Within r2SCAN, EuHBr in P4/nmm, no. 129 is found to have a magnetization M of 2.33 μ_B/atom. Within PBEsol, neutral Va_K (8-fold site) in K₄CdCl₆ in R3̄c, no. 167 (simulation box of 44 atoms) (remark: doubtful) is found to have a cell spin magnetic moment of 0.330 μB and a largest local magnetic moment (spin contribution) of 0.021 μB. Within PET-OMat-S (machine-learned potential), Zr₂Ni₂Ag in P4/mbm, no. 127 is found to have an E_form of -0.39 eV per atom. A neutral Ti vacancy (site 2 of 2) in Ti2WNb2C5 in R3m (40-atom cell, from the pure elements) was studied in r2SCAN, where its E_f equals 6.83 eV. Si_P in FrGaP in Immm, no. 71 (doped with 16.7% silicon) was studied in HSE06, where its density of states within about 0.4 eV of the Fermi energy equals 0.189 states/eV per atom. Within HISS, the TiMnO₄(001) surface in P2/c, no. 13 (thickness t = 9.7 Å) (remark: not the ground state) is found to have an ionization energy of 8.75 eV. Within TM, a (010) film of AgAlTe₂ (~9 Å slab cut parallel to {110} of the cubic parent structure, with S occupying the outermost Te sites) is found to have an electron affinity χ of 4.30 eV. Within HISS, the NbWMo₂(110) surface in F4̄3m, no. 216 (thickness t = 9.0 Å) (remark: doubtful: it includes the strain energy of another functional's geometry) is found to have a surface energy per unit area of 3.43 J m-2. A neutral Ti vacancy in Ti2Pd5 in P-1 (28-atom cell) was studied in r2SCAN, where its mean outward displacement of first-shell atoms from the defect site equals -0.027 Å and its displacement d_max of the most displaced host atom equals 0.142 Å. the Pt₂B(101̄1) surface in P6₃/mmc, no. 194 (thickness t = 9.8 Å) was studied in PBEsol, where its ⟨d_NN⟩ equals 2.102 Å, its slab thickness between the outermost nuclei equals 8.596 Å and its min. internuclear distance equals 2.061 Å. Within PBEsol+DMFT, neutral Va_Ni (12-fold site) in Ni₂Si in Pmmn, no. 59 (simulation box of 36 atoms) is found to have a largest screened d-shell local moment in the paramagnetic phase of 0.058 μB and a largest instantaneous d-shell magnetic moment of 0.982 μB. Within r2SCAN, a (0001) film of Pt₃Zn₂ (~11 Å slab cut parallel to {111} of the cubic parent structure, with Ni occupying the outermost Pt sites) is found to have a work function Φ of 4.55 eV. Zn_Al (site 1 of 3) in ordered In₀.₁₂₅Ga₀.₅Al₀.₃₇₅Se in P3m1, no. 156 (1 of 12 replaced) was studied in rVV10, where its substitution energy E_sub equals 0.66 eV. Within LDA, the Fe₂Ir₃Zn(110) surface in P4/mmm, no. 123 (thickness t = 3.8 Å) is found to have a work function Φ of 4.89 eV. TiAl₂ in Pmmn, no. 59 was studied in PBEsol, where its density of states within about 0.4 eV of the Fermi energy equals 0.730 states/eV per atom. Within rVV10, Cl_Te in PtTe in R3̄m, no. 166 (1 of 14 replaced) is found to have a substitution energy E_sub of 0.05 eV. Within PBEsol, In7AlP4As4 in Pm is found to have a bulk elastic modulus of 63 GPa. Within HSE12s, a (001) film of Mg₂Pd₄Sn₃ (t_film ≈ 9 Å, surface ∥ parent {0001}_hex, Ga replacing the outermost Sn) is found to have a work function Φ of 4.57 eV. The (100) surface of Pt2Ni5 in C2/m (4.0 Å film) was studied in r2SCAN, where its density of states within about 0.2 eV of the Fermi energy equals 0.865 states/eV per atom, its spin polarization near the Fermi level equals -67.61 % and its largest local magnetic moment (spin contribution) equals 1.086 μB. Neutral Va_Sn in SnPt₃S₄Se₄ in P3m1, no. 156 (48-atom cell, chemical potentials of the pure elements) was studied in r2SCAN+rVV10, where its E_f equals 5.76 eV. Neutral Va_Sr in Sr₆IrPt in P3̄1c, no. 163 (simulation box of 32 atoms) was studied in r2SCAN, where its mean outward displacement of first-shell atoms from the defect site equals 0.189 Å and its displacement d_max of the most displaced host atom equals 0.399 Å. the BaAsF(010) surface in C2/m, no. 12 (thickness t = 6.7 Å) was studied in HSE06, where its theoretical E_g^dir equals 1.027 eV. The (100) surface of Ba2Cu3Se2O2 in I4/mmm (8.0 Å film) was studied in HSE06, where its theoretical E_g equals 0.00 eV. VIr₂Al₈ in Immm, no. 71 was studied in MACE-MPA-0 (machine-learned potential), where its polycrystalline shear modulus in the Voigt-Reuss-Hill approximation equals 87.46 GPa, its isotropic Young's modulus in the Voigt–Reuss–Hill (VRH) scheme equals 219.8 GPa, its ν (Hill average) equals 0.257, its longitudinal wave velocity of the polycrystalline aggregate equals 6.362 km/s, its polycrystalline shear wave velocity equals 3.639 km/s and its Debye temperature Θ_D from the average sound velocity equals 489.4 K. Within SevenNet-l3i5 (machine-learned potential), PtCu₂Al in I4̄m2, no. 119 is found to have a c44 of 52.09 GPa, a ν (Hill average) of 0.384, a longitudinal wave velocity of the polycrystalline aggregate of 4.431 km/s, a polycrystalline shear wave velocity of 1.923 km/s and a Debye temperature Θ_D from the average sound velocity of 272.2 K. Within PBEsol, the (010) surface of Sc3Cu in Pnma (8.7 Å film) is found to have a theoretical E_g of 0.00 eV. La₆RuSn₂ in P6̄2m, no. 189 was studied in PBEsol, where its E_form equals -0.51 eV per atom. A neutral H interstitial in Ca3Mg7Zn2 in C2/m (36-atom cell, from the pure elements) was studied in r2SCAN (remark: doubtful: the cell, or its vacuum, may be too small for this result), where its E_f equals -0.41 eV. Within PBEsol, Sc₄Ir₂CuAgAl₈ in Cm, no. 8 is found to have a volume per atom of 16.9 Å³ per atom. Within PBEsol, HfSc₂Pt₂Ag₃ in Amm2, no. 38 is found to have a volume per atom of 18.4 Å³ per atom. AgPbBr₃ in Pm, no. 6 was studied in LC-ωPBE, where its theoretical maximum bandgap in the neighbourhood of the Fermi energy equals 8.234 eV and its theoretical HOMO-LUMO gap equals 8.234 eV. the ScRhCu₂(100) surface in I4/mmm, no. 139 (thickness t = 3.7 Å) was studied in r2SCAN, where its surface energy per unit area equals 1.69 J m-2.